* Hf2Si in I4/mcm, Pd substituting for Hf, 1 in 16: N12 DOS within ~0.4 eV of E<sub>F</sub> 0.586 states/eV per atom
* LaCo<sub>4</sub>B in P6/mmm, No. 191, Ni<sub>Co</sub> defect (6-fold site), 4.17% Ni substitution: HSE12s DOS within ~0.4 eV of E<sub>F</sub> 0.414 states/eV per atom, near-E<sub>F</sub> spin polarization -14.67 %